Computed values

r²SCAN predicts that a neutral Al vacancy (site 5 of 5) in CoPtNi3Al5 in P4mm (relative to the pure elements, supercell of 40 atoms) has a formation energy of 2.75 eV.
optB88-vdW gives a neutral Hg antisite on the Pd site (11-fold site) in Pd5HgAs in P4/mmm (relative to the pure elements, supercell of 28 atoms) (remark: doubtful: it includes the strain energy of another functional's geometry) a formation energy of 1.08 eV.